r2SCAN meta-GGA gives MnV4S8 (F-43m) a magnetization of 0.54 T. r2SCAN meta-GGA predicts that tetragonal VFe4 (P4_2/m) has a magnetization of 1.49 T and a degree of spin polarisation at the Fermi energy of -3 %. r2SCAN meta-GGA gives tetragonal Y5Cu2Ag (I4/mcm) a magnetization of 0.046 T and a degree of spin polarisation at the Fermi energy of 3 %. r2SCAN meta-GGA predicts that Y4CoAl (F-43m) has a magnetization of 0.001 T and a degree of spin polarisation at the Fermi energy of 25 %.